cubic AsBiRb<sub>6</sub>S<sub>8</sub> (space group P-43m, No. 215) by revTPSS (remark: doubtful: the cell and its end members may not have kept one structure) → energy of mixing from Rb3BiS4 and Rb3AsS4 in the I-43m structure 2.205 meV/atom